Simulation summary

PBEsol+DMFT gives WCo5 (Cmmm) (+2.4% biaxial strain in the (001) plane) a highest long-lived on-site d-electron moment in the paramagnetic (PM) phase of 0.479 μ_B, a largest equal-time local magnetic moment of any d shell of 1.528 μ_B and a QP mass enhancement of 1.712.

PBEsol+DMFT predicts that TiRuSi (P-62m) has a highest long-lived on-site d-electron moment in the paramagnetic (PM) phase of 0.093 μ_B, a largest equal-time local magnetic moment of any d shell of 1.578 μ_B and a QP mass enhancement of 1.153.

PBEsol+DMFT predicts that full-Heusler SnRu$_{2}$Zr has a highest long-lived on-site d-electron moment in the paramagnetic (PM) phase of 0.050 μ_B and a largest equal-time local magnetic moment of any d shell of 1.438 μ_B.

PBEsol+DMFT predicts that Ga$_{2}$Pd$_{2}$PtLa (No. 65) (under biaxial strain of -1.2% in the (010) plane) has a highest long-lived on-site d-electron moment in the paramagnetic (PM) phase of 0.017 μ_B, a largest equal-time local magnetic moment of any d shell of 0.742 μ_B and a QP mass enhancement of 1.010.

PBEsol+DMFT predicts that CrTi$_{4}$N$_{4}$ (No. 87) (under biaxial strain of +2.4% in the (001) plane) has a highest long-lived on-site d-electron moment in the paramagnetic (PM) phase of 1.848 μ_B, a largest equal-time local magnetic moment of any d shell of 2.619 μ_B and a QP mass enhancement of 2.559.

PBEsol+DMFT predicts that AlW$_{2}$TiC$_{2}$ (No. 194) has a highest long-lived on-site d-electron moment in the paramagnetic (PM) phase of 0.067 μ_B, a largest equal-time local magnetic moment of any d shell of 1.514 μ_B and a QP mass enhancement of 1.010.

PBEsol+DMFT gives TiGa$_{2}$InP$_{4}$ (No. 111) a highest long-lived on-site d-electron moment in the paramagnetic (PM) phase of 0.774 μ_B, a largest equal-time local magnetic moment of any d shell of 1.636 μ_B and a QP mass enhancement of 1.915.

PBEsol+DMFT gives Mn$_{2}$Ge (No. 194) (uniaxial [0001] strain of -3%) a highest long-lived on-site d-electron moment in the paramagnetic (PM) phase of 2.495 μ_B and a largest equal-time local magnetic moment of any d shell of 2.921 μ_B.

PBEsol+DMFT gives DyTi2InGa3 (Fmm2) a highest long-lived on-site d-electron moment in the paramagnetic (PM) phase of 0.315 μ_B, a largest equal-time local magnetic moment of any d shell of 1.670 μ_B and a QP mass enhancement of 1.216.

PBEsol+DMFT predicts that CuScSr$_{2}$O$_{6}$ (No. 225) has a highest long-lived on-site d-electron moment in the paramagnetic (PM) phase of 0.008 μ_B and a largest equal-time local magnetic moment of any d shell of 0.973 μ_B.

PBEsol+DMFT gives Mo$_{2}$Y$_{2}$O$_{7}$ (No. 227) a highest long-lived on-site d-electron moment in the paramagnetic (PM) phase of 1.678 μ_B, a largest equal-time local magnetic moment of any d shell of 2.149 μ_B and a QP mass enhancement of 4.439.

PBEsol+DMFT predicts that CuCo2Al3 (I4/mmm) has a highest long-lived on-site d-electron moment in the paramagnetic (PM) phase of 0.248 μ_B, a largest equal-time local magnetic moment of any d shell of 1.331 μ_B and a QP mass enhancement of 1.416.

PBEsol+DMFT predicts that ordered MnGe$_{0.5}$Sn$_{0.5}$ (No. 123) (remark: not the ground state) has a highest long-lived on-site d-electron moment in the paramagnetic (PM) phase of 1.805 μ_B, a largest equal-time local magnetic moment of any d shell of 2.555 μ_B and a QP mass enhancement of 3.706.

PBEsol+DMFT predicts that TiNbV2N4 (P4/mmm) (-1% biaxial strain in the (110) plane) has a highest long-lived on-site d-electron moment in the paramagnetic (PM) phase of 1.489 μ_B, a largest equal-time local magnetic moment of any d shell of 2.186 μ_B and a QP mass enhancement of 3.361.

PBEsol+DMFT gives VTiZrS$_{6}$ (No. 8) (cell parameters taken from ZrTiVSe$_{6}$) a highest long-lived on-site d-electron moment in the paramagnetic (PM) phase of 1.081 μ_B, a largest equal-time local magnetic moment of any d shell of 1.879 μ_B and a QP mass enhancement of 2.728.

PBEsol+DMFT predicts that Al$_{2}$NbZr$_{3}$C$_{2}$ (No. 164) (ordered, space group P$\bar{3}$m1, 17% unlike pairs) has a highest long-lived on-site d-electron moment in the paramagnetic (PM) phase of 0.045 μ_B, a largest equal-time local magnetic moment of any d shell of 1.696 μ_B and a QP mass enhancement of 1.028.

PBEsol+DMFT gives TiRu7 (Fm-3m) a highest long-lived on-site d-electron moment in the paramagnetic (PM) phase of 0.137 μ_B, a largest equal-time local magnetic moment of any d shell of 1.595 μ_B and a QP mass enhancement of 1.214.

PBEsol+DMFT predicts that AlCr$_{2}$LuO$_{6}$ (No. 146) has a highest long-lived on-site d-electron moment in the paramagnetic (PM) phase of 2.919 μ_B and a largest equal-time local magnetic moment of any d shell of 3.061 μ_B.

PBEsol+DMFT predicts that InCu$_{4}$Pd (No. 216) has a highest long-lived on-site d-electron moment in the paramagnetic (PM) phase of 0.013 μ_B, a largest equal-time local magnetic moment of any d shell of 0.615 μ_B and a QP mass enhancement of 1.004.

PBEsol+DMFT gives HfNbO4 (I-4m2, no. 119) a highest long-lived on-site d-electron moment in the paramagnetic (PM) phase of 0.612 μ_B, a largest equal-time local magnetic moment of any d shell of 1.486 μ_B and a QP mass enhancement of 1.785.

PBEsol+DMFT gives Co4PdPt (Cm) a highest long-lived on-site d-electron moment in the paramagnetic (PM) phase of 1.343 μ_B, a largest equal-time local magnetic moment of any d shell of 1.799 μ_B and a QP mass enhancement of 3.153.

PBEsol+DMFT gives Ni$_{8}$Pt$_{2}$Co (No. 12) (under biaxial strain of -1% in the (010) plane) a highest long-lived on-site d-electron moment in the paramagnetic (PM) phase of 1.445 μ_B, a largest equal-time local magnetic moment of any d shell of 1.817 μ_B and a QP mass enhancement of 2.522.

PBEsol+DMFT predicts that NiCuCo$_{10}$ (No. 8) has a highest long-lived on-site d-electron moment in the paramagnetic (PM) phase of 0.843 μ_B, a largest equal-time local magnetic moment of any d shell of 1.613 μ_B and a QP mass enhancement of 2.174.

PBEsol+DMFT predicts that Ni$_{3}$Pt$_{2}$ (No. 139) has a highest long-lived on-site d-electron moment in the paramagnetic (PM) phase of 0.338 μ_B, a largest equal-time local magnetic moment of any d shell of 1.068 μ_B and a QP mass enhancement of 1.812.

PBEsol+DMFT gives Mn5Fe2Pt7 (P4/mmm) (remark: not the ground state) a highest long-lived on-site d-electron moment in the paramagnetic (PM) phase of 3.952 μ_B and a largest equal-time local magnetic moment of any d shell of 4.054 μ_B.

PBEsol+DMFT predicts that infinite-layer CuSrO$_{2}$ (uniaxial [001] strain of -1.5%) has a highest long-lived on-site d-electron moment in the paramagnetic (PM) phase of 0.167 μ_B, a largest equal-time local magnetic moment of any d shell of 0.750 μ_B and a QP mass enhancement of 1.603.

PBEsol+DMFT gives FeNi5Al (P4/mmm) (remark: not the ground state) a highest long-lived on-site d-electron moment in the paramagnetic (PM) phase of 2.360 μ_B and a largest equal-time local magnetic moment of any d shell of 2.642 μ_B.

PBEsol+DMFT gives NiSmSi (No. 109) a highest long-lived on-site d-electron moment in the paramagnetic (PM) phase of 0.062 μ_B, a largest equal-time local magnetic moment of any d shell of 1.003 μ_B and a QP mass enhancement of 1.116.

PBEsol+DMFT gives CoCaF$_{5}$ (No. 12) (-3% equibiaxial strain in (001), other strain components zero) a highest long-lived on-site d-electron moment in the paramagnetic (PM) phase of 3.792 μ_B and a largest equal-time local magnetic moment of any d shell of 3.816 μ_B.

PBEsol+DMFT predicts that AgRh$_{5}$ (No. 65) has a highest long-lived on-site d-electron moment in the paramagnetic (PM) phase of 0.232 μ_B, a largest equal-time local magnetic moment of any d shell of 1.323 μ_B and a QP mass enhancement of 1.292.

PBEsol+DMFT gives Al$_{6}$TiTa (No. 67) (8 GPa) a highest long-lived on-site d-electron moment in the paramagnetic (PM) phase of 0.143 μ_B, a largest equal-time local magnetic moment of any d shell of 1.663 μ_B and a QP mass enhancement of 1.093.

PBEsol+DMFT gives NiLaBaSbO$_{6}$ (No. 8) (cell parameters taken from BaLaNiBiO$_{6}$) a highest long-lived on-site d-electron moment in the paramagnetic (PM) phase of 1.871 μ_B and a largest equal-time local magnetic moment of any d shell of 1.909 μ_B.